Computed values

According to PBEsol, Hg5SSeTe3 (R3m) (+2% uniaxial strain along [0001], other dimensions held) has an energy relative to the unstrained cell of 2.942 meV/atom and a uniaxial stress, positive in tension of 1.484 GPa.